Computed values

| Formula | Functional | Work of separation [J/m²] | Shortest distance across [Å] | Interface dipole [eV] |
|---|---|---|---|---|
| hexagonal BeO(10-10)/cubic PbS(100) | r2SCAN+rVV10 | 0.776 | 2.43 | 0.391 |